Computed values

Ni (P6₃/mmc), (10-10) face, Ni-terminated, with 2 Ni beneath; r²SCAN; direction-averaged surface stress (tensile positive) 1.7 N/m
FeMnCuS₄ (P4₁22), (100) face, terminated by 2 S, with 2 Mn beneath; r²SCAN; electron work function 5.1 eV
Zn₂As₂O₇ (C2/c), vacancy on the arsenic sublattice (V_{As}), site 8f at 0.1 0.0 0.31; r²SCAN with HSE06 band edges; (-/2-) charge transition level above the VBM 2.98 eV; (-/2-) charge transition level below the CBM 1.21 eV
low quartz (SiO₂), carbon-zirconium pair (C_{O}–Zr_{Si}); HSE (remark: C_O–Zr_Si(+2) may not be converged; the host may rearrange around C_O–Zr_Si(+1)); (2+/+) charge transition level above the VBM 2.42 eV; (2+/+) charge transition level below the CBM 5.36 eV
ordered Mg₀.₅Cd₀.₂₅Zn₀.₂₅Se (I-42m), vacancy on the selenium sublattice (V_{Se}); r²SCAN+rVV10 with HSE06 band edges; (2+/0) charge transition level above the VBM 1.37 eV; (2+/0) charge transition level below the CBM 1.34 eV
ordered Zr₀.₇₅Ti₀.₂₅S₂ (R-3m); r²SCAN+rVV10; E_exf 16.4 meV/Å^2; E_exf 62 meV atom⁻¹; E_exf (lower-energy stacking) 18.7 meV/Å^2; single-layer ionisation potential 6.64 eV; monolayer EA 5.63 eV
AlRh₂Sc (Fm-3m), (110) face, AlRh2Sc-terminated, with AlRh2Sc beneath; r²SCAN; electron work function 4.2 eV
Co21Ge2B6 (Fm-3m), (100) surface, ending in B over 4 Co; r²SCAN; electron work function 4.5 eV
ordered Mg₀.₅Cd₀.₅Se (R3m), lithium on the cadmium site (Li_{Cd}), in the growth that favours it most; r²SCAN+rVV10 with HSE06 band edges (remark: further charges may be stable); formation energy in the +1 charge state with the Fermi level at the valence band maximum 1.15 eV; formation energy in the 0 charge state with the Fermi level at the valence band maximum 1.02 eV; formation energy in the -1 charge state with the Fermi level at the valence band maximum 1.50 eV
Ga₅Lu₃O₁₂ (Ia-3d), electron self-trapping; r²SCAN (remark: no self-trapped carrier was found); E_trap 0.00 eV
zincblende GaAs, vacancy-mediated germanium diffusion on the gallium sublattice, doubly negative; CCSD(T) embedded in RPA+ (remark: HSE06's gap at that k-point is only 0.36 eV in one structure, and the RPA is unsure at small gaps; The program warned of embedding_orbital_count_uncertain; this method missed its lab check); ΔEm for three-dimensional migration 2.33 eV
HfSiO4 (I41/amd), Ti on Hf's site; r²SCAN; (0/-) charge transition level above the VBM 3.42 eV; (-/2-) charge transition level above the VBM 5.59 eV
Y₅Ge₃O (P6₃/mcm), (0001) face, terminated by half a plane of Y₂O, with Y₃Ge₃ beneath; r²SCAN; direction-averaged surface stress (tensile positive) 0.3 N/m
Ca5Pt3 (I4/mcm), (110) surface, ending in half a plane of Ca over Pt and, on the other side, ending in half a plane of Ca over Ca2Pt2; r²SCAN; avg. surface energy γs 0.91 J m⁻²; isotropic part of the mean tensile surface stress 0.7 N/m
Al₂ZnSeS₃ (P1), (001) face, terminated by half a plane of Al, with 2 S beneath, from the bulk band edges; HSE; conduction band minimum below the vacuum level 3.5 eV
PtCaSr (Pnma), (100) face, Sr-terminated, with Ca beneath; r²SCAN; outward displacement of the outermost Sr atoms relative to the slab centre -0.15 angstrom
SnZnAg₂S₄ (I-4), nitrogen on the sulfur site (N_{S}); DD-RSH-CAM; (0/-) charge transition level above the VBM 0.97 eV; (0/-) charge transition level below the CBM 1.15 eV
MnCoAl2 (P4/mmm), (110) surface, ending in half a plane of MnCo over 2 Al; r²SCAN; electron work function 3.9 eV
BaO₃ (Aea2), (100) face, O-terminated, with BaO beneath, from the bulk band edges; HSE; ionization potential 4.8 eV
Co₃YBa₄O₁₂ (C2/m), (100) face, O-terminated, with Ba beneath; r²SCAN; electron work function 4.3 eV
ordered CuGa₀.₅Al₀.₅SeS (C2), magnesium on the aluminum site (Mg_{Al}); HSE; (0/-) charge transition level above the VBM 0.10 eV; (0/-) charge transition level below the CBM 2.07 eV
C₁₀H₁₀CaO₈S₂ (P-1); r²SCAN+rVV10; calculated electronic band gap of a single layer 3.13 eV
Sc₂SiS (Cmcm), (010) face, S-terminated, with Sc beneath; r²SCAN; electron work function 3.2 eV
SnTiO₃ (I4/m), vacancy on the oxygen sublattice (V_{O}), site 8h at 0.05 0.76 0; r²SCAN+rVV10 with HSE06 band edges (remark: further charges may be stable; By its imaginary polar vibration the perfect crystal would distort at 0 K, and these numbers are for the undistorted form); (2+/+) charge transition level above the VBM 1.60 eV; (2+/+) charge transition level below the CBM 0.56 eV; (+/0) charge transition level above the VBM 1.81 eV; (+/0) charge transition level below the CBM 0.34 eV
Sn₀.₀₅Cd₀.₉₅Se (P6₃mc), random solid solution; r²SCAN+rVV10; average cadmium–selenium nearest-neighbour (NN) separation 2.65 angstrom; average tin–selenium nearest-neighbour (NN) separation 2.83 angstrom
Sc5ZrNi4 (P4/mmm), (100) surface, ending in ZrNi4 over 5 Sc; r²SCAN; electron work function 4.0 eV
Sc₅Ge₄ (Pnma), single phosphorus impurity atom; r²SCAN (remark: it replaces Ge); solution energy at the solubility limit 0.09 eV; volume change ΔV -0.9 Å³ per solute atom
P-MoCu₂S₄, vanadium on the copper site; r²SCAN+rVV10 with HSE06 band edges (remark: further charges may be stable); number of unpaired electrons in the +1 charge state 1; number of unpaired electrons in the 0 charge state 0.00; number of unpaired electrons in the -1 charge state 1
ScBiO₃ (C2/c), tin on the bismuth site (Sn_{Bi}); r²SCAN with HSE06 band edges; ZPL energy for hole capture by the -1 charge state 2.01 eV; relaxation energy E_rel (hole capture, initial charge -1) 1.04 eV; mean phonon energy Eph for capture of a hole by the -1 charge state 40 meV; Huang–Rhys factor (lower bound) for hole capture in the -1 charge state 26.3; classical NMP hole-capture barrier (initial charge state -1) 0.22 eV; Eem (radiative h⁺ capture, initial charge -1) 0.97 eV
CsCl-type RhFe, single arsenic impurity atom; r²SCAN (remark: it replaces Fe; with a chemical potential of -0.46 eV for the replaced atom); dissolution energy from the elemental solute -0.42 eV
HfP2 (Pnma); r²SCAN; average volume per atom 16 Å^3/atom
TiSn2O4 (P42/mbc), In on Sn's site; r²SCAN with HSE06 band edges; number of unpaired electrons in the +1 charge state 0.00; number of unpaired electrons in the 0 charge state 1; number of unpaired electrons in the -1 charge state 0.00